Calculated properties

- amorphous InGaO_x (In/Ga = 2/1), In atom (neighbours O at 2.12, 2.17, 2.20, 2.23 and 2.48 Å; H at 1.83 Å; nearest metal In at 3.23 Å; 1.83 Å from the defect) at interstitial H (charge -1; as H on metal; nearest metals In at 1.8 Å, In at 2.0 Å, In at 3.0 Å, In at 3.4 Å and Ga at 3.5 Å): HSE06 on r²SCAN geometries (remark: such values missed their lab check, which had only other elements; a learned potential made the glass; usually not the lowest form at this charge; includes a lasting rearrangement of the glass) QCC C_Q for In-115 226 MHz, η (EFG) 0.82
- amorphous InZnO_x (In/Zn = 2/1), In atom (bonded to 6 O; 3.70 Å from the defect) at interstitial H (charge -1; as H on metal; nearest metals In at 1.8 Å, In at 1.8 Å, In at 3.2 Å, In at 3.5 Å and In at 3.6 Å): HSE06 on r²SCAN geometries (remark: such values missed their lab check, which had only other elements; a learned potential made the glass; usually not the lowest form at this charge; includes a lasting rearrangement of the glass) QCC C_Q for In-115 -108 MHz
- amorphous In-Zn oxide (In:Zn = 5:1), In atom (neighbours O at 2.03, 2.03, 2.16, 2.21 and 2.30 Å; nearest metal In at 3.11 Å; 2.54 Å from the defect) at interstitial H (charge +1; as a hydroxyl; nearest metals In at 2.5 Å, In at 2.6 Å, In at 2.7 Å, In at 2.8 Å and Zn at 2.9 Å): HSE06 on r²SCAN geometries (remark: such values missed their lab check, which had only other elements; a learned potential made the glass) QCC C_Q for In-115 -347 MHz, η (EFG) 0.48